Formula	Space group	System	Theory	Remark	γ<sub>surf</sub> [J/m2]
NaPdTl<sub>2</sub>F<sub>6</sub>	I4/mmm	(100) surface plane, 11.9-Å-thick slab	r2SCAN	-	0.35
Y<sub>2</sub>Ni<sub>2</sub>Te	P-6m2	(11-20) surface plane, 4.0-Å-thick slab	PBEsol	-	1.22
Rb<sub>2</sub>CaZn<sub>2</sub>S<sub>4</sub>	C2/m	(010) surface plane, 5.9-Å-thick slab	PET-OMat-S (machine-learned potential)	-	0.53
Tl2HgSnTe4	I-42m	(100) surface, 8.4 Å film	WC	doubtful: it includes the strain energy of another functional's geometry	0.18